- W substituting for Cu at the (101)[010] symmetric tilt grain boundary in θ-CuAl2, one solute atom per 0.92 nm²: r2SCAN (remark: not checked against measurements; a lower structure of the clean boundary exists) segregation energy from a substitutional site in bulk CuAl2 (negative if bound) (most stable site) -0.13 eV